With GGA-PBEsol, we obtain for a neutral H<sub>i</sub> center in V<sub>5</sub>B<sub>2</sub>P (space group #140) (pure-element reservoirs, 32-atom supercell) a formation energy E<sub>f</sub> of -0.57 eV.

Calculations on K<sub>3</sub>NbSe<sub>2</sub>Te<sub>2</sub>(110) surface (space group #42) (20.2 Å slab) with WC yield a calculated electronic band gap of 1.35 eV.

With r2SCAN+D3(BJ), we obtain for Sr<sub>2</sub>GeO<sub>4</sub> (space group #70) (remark: doubtful: it includes the strain energy of another functional's geometry) a formation energy of -2.78 eV atom⁻¹.

Calculations on an As<sub>Ti</sub> center (site 2 of 2) in Ni3Ti-type TiPd<sub>3</sub> (8.33% As doping) with EV93 (remark: doubtful: the average over energy may be far from the value at the Fermi level itself, and can even change the other way) yield a DOS within ~0.4 eV of E<sub>F</sub> of 0.434 states/eV per atom.

With r2SCAN+SOC, we obtain for AlPt<sub>13</sub>Pd<sub>2</sub> (space group #38) (dopants on nearby sites) (remark: doubtful: it includes the strain energy of another functional's geometry) an energy change ΔE on forming the pair from isolated defects of 0.149 eV.

With r²SCAN, we obtain for Y<sub>2</sub>Hf<sub>2</sub>N<sub>3</sub>(001) surface (space group #12) (5.5 Å slab) a nearest-neighbor distance averaged over all atoms of 2.193 angstrom, a geometric slab thickness excluding atomic radii of 3.599 angstrom and a minimum nearest-neighbour distance of 2.081 angstrom.

With HSE, we obtain for a film, in (11-20) orientation, of La<sub>6</sub>Co<sub>2</sub>Pd (thickness ≈ 14 Å, indexed as {10-10} in the underlying hexagonal cell) a calculated electronic band gap of 0.00 eV.

With AM05, we obtain for MgZr<sub>6</sub>Sn (space group #187) (remark: doubtful: it includes the strain energy of another functional's geometry) a formation energy of -0.20 eV atom⁻¹.

With GGA-PBEsol, we obtain for W<sub>5</sub>Mo(100) surface (space group #12) (4.7 Å slab) (remark: doubtful: this method may have relaxed the cell to another structure than the given one) a work function Φ of 4.28 eV.

With GGA-PBEsol, we obtain for In<sub>2</sub>Te(010) surface (space group #63) (19.4 Å slab) a work function Φ of 4.40 eV.

Calculations on a Nb<sub>Si</sub> center (site 1 of 2) in 4H-SiC (1 out of 16) with LDA (remark: doubtful) yield a cell spin magnetic moment of 0.377 μB and a largest local spin magnetic moment μ<sub>spin</sub> of 0.193 μB.

Calculations on Cs<sub>3</sub>AgF<sub>4</sub>(100) surface (space group #71) (6.0 Å slab) with WC yield an EA of 1.11 eV.